AlFe3Ti2 (#123), +1% uniaxial strain along [001]
functional: WC
mean atomic volume: 12.2 Å³ per atom

Cd3STe2 (#44)
functional: r2SCAN
calculated min. direct gap: 0.984 eV

Ag3Cr (#221)
functional: r2SCAN
single-crystal elastic constant C12: 86.04 GPa
single-crystal elastic constant C44: 47.44 GPa
largest local magnetic moment (spin contribution): 4.101 Bohr magnetons
Hill-averaged Poisson ratio: 0.352
speed of sound (longitudinal, polycrystalline): 3.949 km/s
polycrystalline shear wave velocity: 1.889 km/s

AsIn7N3P3 (#44)
functional: PBEsol
mean atomic volume: 21.0 Å³ per atom

PbCd2ZnSe4 (P1)
functional: r2SCAN
formation enthalpy: -0.66 eV/atom

BiCuFe (#129), -0.8% uniaxial strain along [001]
functional: PBEsol
mean atomic volume: 16.7 Å³ per atom

Cu2S5Sr2U (#12)
functional: MVS
magnetic moment per atom: 0.20 μ_B/atom

AlBaO4Y (#74)
functional: PBE0
calculated min. direct gap: 5.071 eV

Al2C2CrTa3 (#156), +2% biaxial strain in the (0001) plane
functional: r2SCAN
average DOS within approximately ±0.2 eV of the Fermi level: 0.381 states/eV per atom
energy relative to the unstrained structure: 12.10 meV atom⁻¹
half-trace of the in-plane stress tensor (compression negative): 6.814 GPa

Ag2Co2CuNi (#12)
functional: HSE06
average DOS within approximately ±0.4 eV of the Fermi level: 0.265 states/eV per atom
near-E_F spin polarization: -15.54 %
largest local magnetic moment (spin contribution): 2.212 Bohr magnetons

orthorhombic CKNS, +3% uniaxial strain along [100]
functional: LDA
calculated energy band gap: 3.85 eV

Se4SnTi (#112), at 3 GPa
functional: r2SCAN
relative volume change: -10.82 %

molybdenum oxydibromide (#12), at 6 GPa
functional: HSE06
calculated energy band gap: 0.00 eV

AuCr2Ni (#123), -1.2% uniaxial strain along [110]
functional: PBEsol
mean atomic volume: 12.7 Å³ per atom

KIrSe2 (R-3m)
functional: PBEsol
single-crystal elastic constant C13: 36.55 GPa
single-crystal elastic constant C33: 65.60 GPa
single-crystal elastic constant C44: 29.40 GPa
Hill-averaged Poisson ratio: 0.266
speed of sound (longitudinal, polycrystalline): 3.852 km/s
polycrystalline shear wave velocity: 2.176 km/s

HgIr2Mo (#123)
functional: HSE06
average DOS within approximately ±0.2 eV of the Fermi level: 0.410 states/eV per atom
average v_F: 7.924 10⁵ m/s

CGaTa2 (#166)
functional: HSE12s
calculated energy band gap: 0.00 eV

Ba2SBr2 (R-3m)
functional: r2SCAN+rVV10
mean atomic volume: 37.5 Å³ per atom

Cd6S2Se3Te (Cm), -0.8% biaxial strain in the (001) plane
functional: HSE06
calculated min. direct gap: 1.222 eV
energy relative to the unstrained structure: 0.740 meV atom⁻¹
half-trace of the in-plane stress tensor (compression negative): -0.512 GPa

NaLiGeTeO6 (R3), on the lattice of NaLiTiTeO6
functional: HSE06
calculated energy band gap: 4.74 eV

Hg2Mg2Te5Zn (#119), +2% biaxial strain in the (001) plane
functional: OFR2
mean atomic volume: 32.9 Å³ per atom

Ca2Ni6SnC (R-3m), -1.2% biaxial strain in the (0001) plane
functional: SevenNet-0 (machine-learned potential)
mean atomic volume: 15.5 Å³ per atom

TiO2 (Ama2), on the lattice of GeO2
functional: r2SCAN
⟨d_NN⟩: 1.801 Å
⟨d_NN⟩ (Ti site, 4-fold coordination): 1.803 Å

RbKPb2P2 (P3m1)
functional: HSE06
density ρ: 5.113 g/cm³
⟨d_NN⟩: 2.903 Å
lattice constant a: 4.170 Å
cell length c: 12.96 Å
⟨d_NN⟩ (P site, 3-fold coordination): 2.735 Å